Simulation summary

Within LC-ωPBE-D3(BJ)/SMD//B3LYP-D4, the reaction in which H2O2 in water oxidizes the indium–arsenic bond of the InAs model cluster InCl2(H2O)-AsH2 (1 M etchant plus 3 more explicit water molecules, one-step oxidation channel, not the lowest channel identified) (remark: this method missed its lab check; a closed shell was kept, though an open one is lower; the metal has fewer neighbors than in many solids, so may react far more easily than its film; the metal may hold too few waters; ωB97M-V's barriers on metals are below measured ones) is found to have a ΔG‡(25 °C, largest rise from reactants or any earlier minimum) of 157.7 kJ mol⁻¹.

the aqueous reaction of H2O2 with Ge(GeH3)3-GeH3 (a model cluster for germanium) that oxidizes the Ge–Ge bond (oxidation by a one-step mechanism, 1 mol dm⁻³ etchant, 3 explicit water molecules added) was studied in r2SCAN-D4/SMD//B3LYP-D4 (remark: this method missed its lab check; another saddle is lower in this method; ωB97M-V's barriers for Ge and SiGe are far above those from measured etch rates), where its ΔG‡(25 °C, largest rise from reactants or any earlier minimum) equals 138.8 kJ mol⁻¹ and its log10 of the Eyring rate constant per bond (s⁻¹) at 25 °C and 1 M etchant equals -11.5.

the cleavage of the Si–H bond in the Si(GeH3)3–H cluster model of SiGe by NH2O⁻ in aqueous solution (extra explicit waters: 3, etchant: 1 M, mechanism: associative, path: alternative to the lowest found) was studied in ωB97M-V/C-PCM//B3LYP-D4 (remark: this method missed its lab check; the vibrations don't confirm a saddle), where its ΔG‡(25 °C, largest rise from reactants or any earlier minimum) equals 70.9 kJ mol⁻¹.

the aqueous cleavage of the Si-O bond of SiF-O at a corner of the prism Si6O9, on the edge between its two triangles, whose other corners bear H (a cluster model of SiO2) by water (extra explicit H2O: 3, medium: pure water, mechanism: associative) was studied in r2SCAN-D4/SMD//B3LYP-D4 (remark: this method missed its lab check), where its ΔG‡(25 °C, largest rise from reactants or any earlier minimum) equals 56.7 kJ mol⁻¹ and its log₁₀(k_TST/s⁻¹) per bond (pure H₂O, 25 °C) equals 2.9.

Within ωB97M-V/SMD//B3LYP-D4, the Si(OH)2-O Si-O bond of the ring Si(OH)2O(SiH2O)2 (a strained SiO2 cluster model) cleaved by H3PO4 with H3O⁺ in water (3 extra explicit H2O, [preassociated etchant] = 1 M, associative alternative to the lowest-energy path found) (remark: this method missed its lab check) is found to have a ΔG‡(25 °C, largest rise from reactants or any earlier minimum) of 77.7 kJ mol⁻¹.

Within PBE0-D3(BJ)/SMD//B3LYP-D4, OH⁻-mediated Si–Ge bond scission in the SiGe model cluster SiH2(GeH3)-GeH3 in water (plus 6 explicit H2O, etchant conc. 1 M, proceeding associatively) (remark: this method missed its lab check; ωB97M-V's barriers for Ge and SiGe are far above those from measured etch rates) is found to have a ΔG‡(25 °C, largest rise from reactants or any earlier minimum) of 57.2 kJ mol⁻¹ and a log10 of the Eyring rate constant per bond (s⁻¹) at 25 °C and 1 M etchant of 2.8.

Within ωB97M-V/SMD//B3LYP-D4, the aqueous-phase F⁻ attack that cleaves the Si–N bond of the SiN_x model cluster Si(OH)3-NHSi(NH2)3 (plus 3 explicit H2O, etchant conc. 1 M, proceeding associatively) (remark: this method missed its lab check; ωB97M-V's Si-N barriers are far below those from measured etch rates) is found to have a ΔG‡(25 °C, largest rise from reactants or any earlier minimum) of 72.2 kJ mol⁻¹, a log10 of the Eyring rate constant per bond (s⁻¹) at 25 °C and 1 M etchant of 0.1 and an Eyring log(k_2/M⁻¹ s⁻¹) per bond at 25 °C and infinite dilution of 0.1.

Within ωB97M-V/C-PCM//B3LYP-D4, Si–H bond scission by F⁻(aq) in the silicon model cluster Si(SiH3)3–H (plus 6 explicit H2O, etchant conc. 1 M, proceeding associatively) (remark: this method missed its lab check) is found to have a ΔG‡(25 °C, largest rise from reactants or any earlier minimum) of 118.7 kJ mol⁻¹ and a log10 of the Eyring rate constant per bond (s⁻¹) at 25 °C and 1 M etchant of -8.0.

the aqueous cleavage of the Si-N bond of Si(OSi(OH)3)(OH)2-NHSiH3 (a cluster model of nitride with silica on it) by F⁻ with NH4⁺ (extra explicit H2O: 3, etchant: 1 mol/L, preassociated, mechanism: associative) was studied in LC-ωPBE-D3(BJ)/SMD//B3LYP-D4 (remark: this method missed its lab check; ωB97M-V's Si-N barriers are far below those from measured etch rates), where its ΔG‡(25 °C, largest rise from reactants or any earlier minimum) equals 48.2 kJ mol⁻¹ and its log10 k (Eyring, per bond, k in s⁻¹, 25 °C, 1 M preassociated etchant) equals 4.3.

Within PBE0-D3(BJ)/SMD//B3LYP-D4, Si-N cleavage by F⁻(aq) + NH4⁺(aq) in Si(NHSiH3)(OH)2-NHSiH3 (SiN cluster model) (extra explicit H2O: 3, etchant: 1 mol/L, preassociated, mechanism: associative) (remark: this method missed its lab check; ωB97M-V's Si-N barriers are far below those from measured etch rates) is found to have a ΔG‡(25 °C, largest rise from reactants or any earlier minimum) of 47.7 kJ mol⁻¹ and a log10 k (Eyring, per bond, k in s⁻¹, 25 °C, 1 M preassociated etchant) of 4.4.

Within ωB97M-V/C-PCM//B3LYP-D4, the aqueous cleavage of the Ge-O bond of Ge(GeH3)2(OH)-OGeH3 (a cluster model of germanium's native oxide) by acid hydrolysis with H3O⁺ (3 further explicit waters, etchant at 1 mol/L, associative path) (remark: this method missed its lab check) is found to have a ΔG‡(25 °C, largest rise from reactants or any earlier minimum) of 45.7 kJ mol⁻¹ and a log10 of the Eyring rate constant per bond (s⁻¹) at 25 °C and 1 M etchant of 4.8.

the rupture of the Si–N linkage upon HF2⁻ attack on Si(NH2)2(OH)–NHSiH3 (a molecular model of silicon nitride) in aqueous media (plus 2 explicit H2O, etchant conc. 1 M, proceeding associatively) was studied in r2SCAN-D4/SMD//B3LYP-D4 (remark: this method missed its lab check; probably overstates the barrier, as another protonated group would leave first; ωB97M-V's Si-N barriers are far below those from measured etch rates), where its ΔG‡(25 °C, largest rise from reactants or any earlier minimum) equals 69.1 kJ mol⁻¹ and its log10 of the Eyring rate constant per bond (s⁻¹) at 25 °C and 1 M etchant equals 0.7.